Simulation summary

When a sheet of WMo2S4TeSe (-1.5% biaxial strain in its plane) is calculated with DFT-PBE (remark: doubtful), the electron affinity is 3.39 eV. When a sheet of MoW2S6 is calculated with DFT-PBEsol, the electron affinity is 3.98 eV. When a sheet of SnGeSb4Te8 is calculated with DFT-PBE, the electron affinity is 4.12 eV. We ran DFT (LDA) on a sheet of Ge2Sb2S5 and found that its electron affinity is 4.88 eV. When a sheet of germanium(II) selenide is calculated with DFT-PBE, the electron affinity is 3.52 eV. When a sheet of CaH4HgO4 is calculated with optB88-vdW, the electron affinity is 2.54 eV. When a sheet of germanium(II) sulfide is calculated with DFT-PBEsol, the electron affinity is 3.36 eV. We ran HSE06@PBE on a sheet of MgSn2O3 (+4% uniaxial strain along a shortest lattice vector, other dimensions held) and found that its electron affinity is 2.28 eV. When a sheet of Bi2Te2Se (+0.8% biaxial strain in its plane) is calculated with PBE0@PBE, the electron affinity is 4.22 eV. We ran DFT-PBE on a sheet of Ge2SbAlS5 (+0.8% biaxial strain in its plane) (remark: doubtful) and found that its electron affinity is 4.12 eV. When a sheet of InGaSe2 (-0.75% biaxial strain in its plane) is calculated with rev-vdW-DF2 (remark: doubtful), the electron affinity is 4.74 eV. We ran DFT-PBEsol on a sheet of PtSe2 and found that its electron affinity is 4.37 eV. We ran PBE+U on a sheet of WMoTe4 and found that its electron affinity is 3.84 eV. We ran DFT (r2SCAN) on a sheet of ZnSnBr6 (+2% biaxial strain in its plane) and found that its electron affinity is 5.04 eV. When a sheet of HfSSe (+3.2% uniaxial strain along a shortest lattice vector) is calculated with HSE06@PBE (remark: doubtful), the electron affinity is 4.53 eV. We ran DFT-PBEsol on a sheet of Bi3SbTe6 (+1.2% biaxial strain in its plane) and found that its electron affinity is 4.59 eV. When a sheet of bismuth sulphide is calculated with HSEsol, the electron affinity is 4.29 eV. When a sheet of antimony oxysulfide is calculated with DFT (LDA), the electron affinity is 3.74 eV. When a sheet of GeSb2S4 (+1.2% uniaxial strain in its plane, at right angles to a shortest lattice vector) is calculated with r2SCAN+rVV10 (remark: doubtful), the electron affinity is 4.96 eV. We ran DFT-PBE on a sheet of diantimony tritelluride (+4% uniaxial strain in its plane, at right angles to a shortest lattice vector) and found that its electron affinity is 3.91 eV. We ran hybrid DFT (HSE06) on a sheet of W2Se3Te (remark: doubtful) and found that its electron affinity is 3.22 eV. We ran hybrid DFT (HSE06) on a sheet of CdZnCl4 and found that its electron affinity is 3.02 eV. We ran DFT (r2SCAN) on a sheet of MnBi2Se4 and found that its electron affinity is 4.58 eV. When a sheet of zirconium(IV) selenide (+1.2% uniaxial strain along a shortest lattice vector) is calculated with DFT-PBEsol, the electron affinity is 5.19 eV. When a sheet of SnPtS2Te2 is calculated with DFT (r2SCAN) (remark: doubtful), the electron affinity is 4.34 eV. When a sheet of WSSe is calculated with DFT-PBE, the electron affinity is 3.70 eV. When a sheet of moly disulfide (-1.6% uniaxial strain in its plane, at right angles to a shortest lattice vector) is calculated with DFT-PBE, the electron affinity is 4.20 eV. We ran DFT (LDA) on a sheet of SnPtS2Se2 (+2% uniaxial strain in its plane, at right angles to a shortest lattice vector, other dimensions held) (remark: doubtful) and found that its electron affinity is 4.83 eV. When a sheet of InSbS3 is calculated with DFT-PBEsol (remark: doubtful), the electron affinity is 5.29 eV. We ran hybrid DFT (HSE06) on a sheet of molybdenum(IV) selenide (+2% uniaxial strain in its plane, at right angles to a shortest lattice vector, other dimensions held) and found that its electron affinity is 3.81 eV. We ran DFT (r2SCAN) on a sheet of tin ditelluride and found that its electron affinity is 5.37 eV. We ran AM05 on a sheet of VReS4 (-1% biaxial strain in its plane) and found that its electron affinity is 4.31 eV.